r2SCAN+rVV10 gives the (010) facet of Ag8Sn3VTe4S8 (Fmm2) a γ_surf of 0.39 J/m2.
r2SCAN+rVV10 gives the (010) facet of ordered Hg0.25Zn0.75S (Pmn21) a γ_surf of 0.51 J/m2.